{"formula": "CaTaAs2", "sg": "R-3m", "case": "La substituting for Ca, 1 in 7", "xc": "DFT-PBEsol", "electronic density of states near the Fermi level (within about 0.4 eV) [states/eV per atom]": 0.441}